Simulation summary

r²SCAN predicts that Ni2In3 on Ge(110) has an interface energy of 0.82 J/m².
r²SCAN gives CrB2 on 6H-SiC(000-1) an interface energy of 1.65 J/m².